Computed values

With PBEsol, we obtain for monoclinic ordered Si0.5Ge8.5C (Cm, no. 8) (mid pair) a density of states within about 0.4 eV of the Fermi energy of 0.134 states/eV per atom and a pairwise interaction energy ΔE_int (positive = repulsive) of 0.221 eV.

Calculations on tetragonal Ti3Ta2NbRu6 (I4mm, no. 107) with r2SCAN+SOC yield a density of states within about 0.4 eV of the Fermi energy of 1.026 states/eV per atom.

Calculations on La4Ge3 (I-43d) with BLYP (remark: doubtful) yield a density of states within about 0.4 eV of the Fermi energy of 0.528 states/eV per atom.

Calculations on P_C (next to 1 Al) in tetragonal Y5Al3C4 (P4/mbm, no. 127) (site fraction 1/16) with r2SCAN+SOC yield a density of states within about 0.4 eV of the Fermi energy of 0.275 states/eV per atom.